Computed values

According to LAK on r²SCAN geometries, 3C-SiC (F-43m) with B on 3.7% of the Si sites (1.8×10²¹ cm⁻³) (periodic array of neutral dopants, at the undoped r2SCAN lattice, no spin-orbit coupling) (remark: not checked against measurements) has a band velocity relative to the undoped band's (corrected for the array's band folding, at the Fermi surface) of 1, a spectral weight kept by the unfolded band (at the Fermi surface) of 95 %, a share of the band on B (at the Fermi surface) of 2.1 % and a share of the band on the replaced atom before doping (at the Fermi surface) of 1.0 %.
According to r²SCAN+rVV10, Ru on Cd's site in wurtzite CdS (P63mc) has a Bader charge of the Ru atom (defect charge +2) of 0.86 e, a Bader charge of the Ru atom (defect charge +1) of 0.80 e and a Bader charge of the Ru atom (defect charge -1) of 0.53 e.
At the PBE0-D3(BJ)/SMD//B3LYP-D4 with no outer waters level, the aqueous conversion of [Fe(NH3)5(H2O)]³⁺ (octahedral, doublet) to [Fe(NH3)5(H2O)]³⁺ (octahedral, sextet) (remark: not checked against measurements) shows a standard Gibbs energy change at 25 °C of -35.4 kJ/mol.
At the CCSD(T)//ωB97X-D3(BJ) level, gaseous AsN (name: arsenic mononitride) (remark: spin-contaminated) shows a vertical ionization energy of 11.28 eV.
According to r²SCAN ΔSCF on r²SCAN+rVV10 geometries, a C atom (in C2H5O2; bonded to H, 2 O and C) of reacted acetic acid (turned into C2H5O2 (with H from the slab, on Si)) on hydrogen-passivated Si(111) surface with one H per outermost Si atom (coverage 0.87 × 10¹⁴ cm⁻²) (remark: other products may be lower) has a core-level C 1s binding energy (from the vacuum level of the adsorbate-free surface, calibrated to one measured line) of 292.65 eV.
At the HSE06 on r²SCAN geometries level, an O atom (neighbours Ga at 1.77 Å (which has 4 O), Ga at 1.89 Å (5 O), Ga at 1.96 Å (3 O); 3.34 Å from the defect) at an O vacancy holding one H (charge -1; as H on metal; the missing O was bonded to 3 Ga; nearest metals Ga at 1.7 Å, Ga at 1.9 Å, Ga at 2.3 Å, Ga at 3.4 Å and Ga at 3.6 Å) in amorphous form of Ga₂O₃ (remark: such values missed their lab check; a learned potential made the glass; metals trap two of the electrons, and in HSE06 such forms are almost never as stable as charge +1) shows a quadrupole coupling C_Q of ¹⁷O of 4.89 MHz and a field-gradient asymmetry η of 0.50.
At the DFT-r2SCAN level, an O atom (bonded to 1 In and 2 Ga; 3.40 Å from the defect) at interstitial H (charge +1; as a hydroxyl; nearest metals Ga at 2.5 Å, Zn at 2.5 Å, In at 3.0 Å, Ga at 3.4 Å and In at 3.4 Å) in amorphous In-Ga-Zn-O (In:Ga:Zn = 1:4:1) (remark: such values missed their lab check; a learned potential made the glass) shows a quadrupole coupling C_Q of ¹⁷O of 4.41 MHz and a field-gradient asymmetry η of 0.47.
According to r²SCAN+rVV10, ZrCp(NMe2)3 adsorbed on TiN(111), with a full layer of NH in the places of the next N (coverage 0.68 per nm², intact) (remark: an idealized termination) has a net Bader charge on the adsorbate of 0.00 e and a work function change on adsorption of 0.02 eV.
At the ωB97M-V/SMD//B3LYP-D4 level, the third transition state in the aqueous cleavage of the Si-O bond of Si(OH)2F-OSiH3 (a cluster model of SiO2) by HF with H3PO4 (3 further explicit waters, etchant at 1 mol/L, its parts already together, associative path; at this point: Si-O breaks) shows a Si-O Wiberg bond order (bond to the leaving group) of 0.12, an intrinsic atomic orbital charge on the central Si of 2.04 e and an intrinsic atomic orbital charge on the leaving O of -0.89 e.
At the r²SCAN+rVV10 level, an In dangling bond (back-bonded to two P and one O) near the Al₂O₃/In-terminated InP(001) interface (0.4 Å into the InP from interface 2, the lower cation-terminated (001) face of InP against Al2O3, total charge 0, reaction: In• + H2O → In-OH + H) (remark: one path at one site in one model; the released atom ends up bonded, not free; the products have a lower arrangement; not checked against measurements) shows an energy of the final state relative to the neutral dangling bond alone and H2O in the gas of 0.16 eV.
At the r²SCAN+rVV10 level, HfO₂ with the monoclinic P21/c structure, Yb acceptors on 6.25% of the cation sublattice, O-site vacancies (1.56%) providing charge compensation (zero stress, one Hf₃₀Yb₂O₆₃ special quasirandom structure (SQS)) (remark: not checked against measurements) shows a Hill bulk modulus of 191 GPa and a Hill shear modulus of 100 GPa.
According to r²SCAN+rVV10, the reaction [C2H3O2]* + Ru(tmm)(CO)3 → [C2H3O2]Ru(tmm)(CO)2* + CO (Ru(tmm)(CO)3 = tricarbonyl(trimethylenemethane)ruthenium) at a full inhibitor layer of acetic acid (bound by AcOH + OH* → C2H3O2* + H2O; 3.4 per nm²) on amorphous SiO₂ surface bearing 4.1 OH groups per nm² (1.45 nm² of surface per supercell) (remark: an unconfirmed saddle; one patch of a glass that a learned potential made; the slab has a lower form) has a Bader charge of the reacting O atom at the transition state of -1.23 e, a Bader charge of the reacting Ru atom at the transition state of 0.90 e and a Bader charge of the reacting C atom at the transition state of 1.18 e.
At the DFT-r2SCAN level, Heusler CuAuZn2 (Fm-3m) (r2SCAN structure) (remark: the lattice has imaginary phonons at 295 K in one or more functionals) shows a mean Fermi velocity of 14.5 ×10⁵ m/s.
According to optB88-vdW//r²SCAN+rVV10, the reaction Ru(EtCp)2 → C14H17Ru* + H* (by C-H scission; Ru(EtCp)2 = bis(ethylcyclopentadienyl)ruthenium) at a full inhibitor layer of 3-hexyne (bound by hexyne → C6H9* + ½ H2; 3.2 per nm²) on clean ruthenium (0001) surface (1.57 nm² of surface per supercell) (remark: not checked against measurements) has a reaction energy (from the separated reactants to the adsorbed products) of 0.80 eV.
According to harmonic transition-state theory on RPBE//rev-vdW-DF2, the surface reaction Ta(NH₃)Br₂* → TaBr₂* + NH₃* on the N termination of ε-phase TaN(101̄1) has a log10 of the forward rate constant in s⁻¹ (200 °C) of 7.2, a log10 of the forward rate constant in s⁻¹ (300 °C) of 8.0, a log10 of the forward rate constant in s⁻¹ (400 °C) of 8.6 and a log10 of the backward rate constant in s⁻¹ (300 °C, per site at unit coverages) of 4.2.
At the r²SCAN-D4//ωB97X-D3(BJ) level, gaseous CoF(CO)3 (name: tricarbonylfluorocobalt) (remark: not checked against measurements; a ground state's spin is unsure) shows a vertical ionization energy of 9.18 eV, an adiabatic ionization energy of 8.90 eV and an adiabatic electron affinity of 2.14 eV.